Calculated properties

| compound | space group | system | theory | remark | result |
|---|---|---|---|---|---|
| amorphous InGaZnO4 cooled from the melt at 270 K/ps | - | In atom (bonded to 5 O; 2.79 Å from the defect) at interstitial H (charge -1; as a hydroxyl; nearest metals In at 2.7 Å, In at 2.8 Å, Ga at 3.2 Å, In at 3.5 Å and Zn at 3.5 Å) | DFT (r2SCAN) | not checked against measurements; a learned potential made the glass; it may ionize in a larger cell; metals trap two of the electrons, and in HSE06 such forms are almost never as stable as charge +1; without the cell's charged background, about 0.2 eV higher per unit of positive charge; with the core hole its sign may differ | initial-state In 1s core-level binding energy shift relative to the In average in the defect-free film -0.18 eV; initial-state In 1s core-level binding energy shift relative to the same atom in the defect-free structure 0.24 eV |
| a-SiO2 with OH coverage of 4.1 nm⁻² | - | C atom (in C6H14NSi; bonded to 2 H, N and C; one of 2 alike) of the adsorbed product of the step O-H* + SiMe3(NC4H8) → O-SiMe2(NC4H8)* + CH4, coverage 0.69 per nm² | r²SCAN on r²SCAN+rVV10 geometries | one small patch, and a learned potential made the glass; the surface is metastable, as it has a lower form; the product may have lower forms | Q_Bader of C (ground state) 0.30 e; final-state Bader charge of C, including the core-hole charge -0.78 e; increase in the adsorbate's Bader electron population with the core hole (an overestimate of the charge transfer) 0.08; range (max − min) of C 1s shifts over like atoms in the initial-state approximation 0.13 eV |
| clean molybdenum (110) surface | - | reaction Mo(PhEt)2 → C16H19Mo* + H* (by C-H scission; Mo(PhEt)2 = bis(ethylbenzene)molybdenum) at a full inhibitor layer of acetylacetone (enol) (bound by Hacac → C5H7O2* + ½ H2; 3.3 per nm²), less one molecule per cell,, 1.54 nm² cell, gas at 10 Pa | transition-state theory on rev-vdW-DF2//r²SCAN+rVV10 | not checked against measurements; assumes that the H is carried off; with estimated vibrations | log10 of net reaction events per site per second at 150 °C, disregarding competing reactions -0.9; log10 of net reaction events per site per second at 250 °C, disregarding competing reactions -1.2; log10 of net reaction events per site per second at 350 °C, disregarding competing reactions -1.3 |
| isolated Nb⁰–Pt⁰ atom pair | - | lowest electronic state found, relative to the separate atoms | scalar-relativistic LDA | not checked against measurements; lacks spin-orbit coupling, which matters here | interaction energy ΔE_int at 1.1 Å 143.6 eV; interaction energy ΔE_int at 1.2 Å 86.72 eV; interaction energy ΔE_int at 1.3 Å 51.23 eV; interaction energy ΔE_int at 1.4 Å 28.77 eV; interaction energy ΔE_int at 1.5 Å 14.69 eV; interaction energy ΔE_int at 1.6 Å 5.885 eV |
| Mo_int inside the layer in free-standing Janus MoSSe monolayer (2H phase) | - | - | hybrid DFT (HSE06) | the same atoms are lower as another defect; not checked against measurements | binding energy of the free neutral atom to the sheet (positive if bound) 0.72 eV |
| aqueous etch step in which H3PO4 breaks the Si-O bond of the Ga-silicate cluster Si(OH)3-OGa(OH)2(H2O) | - | 3 further explicit waters, etchant at 1 mol/L, associative path | r²SCAN-D4/SMD//B3LYP-D4 | this method missed its lab check; in ωB97M-V/SMD it lies below a neighboring minimum, so is no barrier from that side; includes the metal's uptake of water; the metal may hold too few waters; forms with a further bridge, which can be much lower, were left out | G_rel(TS2) at 25 °C (Si–O bond rupture, isolated reactants = 0) 21.9 kJ mol⁻¹ |
| isolated F⁰–Ga⁰ atom pair | - | lowest electronic state found, spin-unrestricted | scalar-relativistic r²SCAN | - | Nα − Nβ at R = 1 Å 0.00; Nα − Nβ at R = 1.1 Å 0.00; Nα − Nβ at R = 1.2 Å 0.00; Nα − Nβ at R = 1.3 Å 0.00; Nα − Nβ at R = 1.4 Å 0.00; Nα − Nβ at R = 1.5 Å 0.00 |
| monoclinic hafnium(IV) oxide | P21/c, monoclinic | Rh_i center, net spin 0 μB at charge +1 and 1 μB at charge 0 | r²SCAN + one-dimensional multiphonon theory with HSE06 coupling | one charge is never the lowest (negative U); from an extrapolated curve; other routes probably dominate; such values missed their lab check badly, and real capture can be far faster | direct NMP electron capture cross section, 300 K, charge state +1 2e-17 cm² |
| AlMe3 adsorbed on GaAs(100)-(2×2), ending in As-S pairs | - | coverage 0.78 per nm², reacted: split into AlC2H6 (on As and S) and CH3 (on As), 1 Al-C bond opened | rev-vdW-DF2//r²SCAN+rVV10 | not checked against measurements; counts from the monomer, though the vapour can be largely dimers; other products may be lower | reactive adsorption energy E_ads vs. gas-phase adsorbate (more negative = stronger binding) -1.40 eV |
| gas-phase ion-pair formation e⁻ + MoCl5(SMe2) → MoCl4(SMe2)⁺ + Cl⁻ + e⁻ | - | - | r²SCAN-D4//ωB97X-D3(BJ) | not checked against measurements | minimum energy thermochemically required for the reaction at 0 K 6.35 eV |
| gaseous AlH(tBu) | - | name: (tert-butyl)hydridoaluminium | CCSD(T)//ωB97X-D3(BJ) | - | AIE 6.40 eV |
| amorphous In-Ga-Zn oxide (In:Ga:Zn = 2:1:1) | - | Zn atom (bonded to 5 O; to 4 O without the defect; 3.60 Å from the defect) at an O vacancy holding one H (charge -1; as H on metal; the missing O was bonded to 3 In and 1 Zn; nearest metals In at 2.0 Å, In at 2.1 Å, Zn at 2.3 Å, In at 2.5 Å and Zn at 3.3 Å) | LAK on r²SCAN geometries | such values missed their lab check; a learned potential made the glass; it may ionize in a larger cell; metals trap two of the electrons, and in HSE06 such forms are almost never as stable as charge +1; includes a lasting rearrangement of the glass | ⁶⁷Zn NQCC (C_Q) 21.3 MHz |